{"compound": "Ag1 Ba1 Gd1 S1 Se2", "space_group": "Cmcm, orthorhombic", "method": "r2SCAN+rVV10 shifted to the HSE06 gap", "real part of the refractive index for E ∥ a at 589 nm": 2.77, "refractive index nb at 589 nm": 2.70, "RI at 589 nm (along c)": 2.73}
{"compound": "Ag1 O8 Te1 Zr2", "space_group": "C2/m, monoclinic", "method": "r2SCAN shifted to the HSE06 gap", "index of refraction at 589 nm along a principal axis tilted 15° from a": 2.11, "refractive index n for 589 nm light polarised at 17° to the c axis": 2.42, "refractive index nb at 589 nm": 4.15}
{"compound": "Er2 Li3 Se6 Y1", "space_group": "C2/m, monoclinic", "method": "r2SCAN shifted to the HSE06 gap", "RI (λ = 589 nm, ⊥ ab plane)": 2.52, "real part of the refractive index for E ∥ a at 589 nm": 2.66, "refractive index nb at 589 nm": 2.66}
{"compound": "dibarium silicate (Ba2SiO4)", "space_group": "P21/m, monoclinic", "method": "r2SCAN shifted to the HSE06 gap", "refractive index nb at 589 nm": 1.75, "refractive index n for 589 nm light polarised at 52° to the c axis": 1.75, "index of refraction at 589 nm along a principal axis tilted 37° from a": 1.77, "experimental value": "Ba2SiO4 (Pnma): refractive index 1.81 (at 589 nm, least principal value)"}
{"compound": "Ca2 Ho1 O6 U1", "space_group": "R3, rhombohedral", "method": "r2SCAN+U shifted to the HSE06 gap", "refractive index for 589 nm light polarised normal to the c axis": 1.97, "RI at 589 nm (along c)": 1.95}
{"compound": "Li5NiMn2O8", "space_group": "C2/m", "method": "r2SCAN+U shifted to the HSE06 gap", "refractive index n for 589 nm light polarised at 48° to the c axis": 2.23, "index of refraction at 589 nm along a principal axis tilted 14° from a": 2.44, "refractive index nb at 589 nm": 2.47}
{"compound": "BaAgAsS4", "space_group": "I-4", "method": "r2SCAN+rVV10 shifted to the HSE06 gap", "refractive index for 589 nm light polarised normal to the c axis": 2.53, "RI at 589 nm (along c)": 2.27}
{"compound": "gallium(I) chloride (GaCl)", "space_group": "C2/m, monoclinic", "method": "r2SCAN+rVV10 shifted to the HSE06 gap", "refractive index nb at 589 nm": 2.98, "589 nm index of refraction with vibration direction nearly normal to (001)": 2.04, "index of refraction at 589 nm along a principal axis tilted 9° from a": 2.15}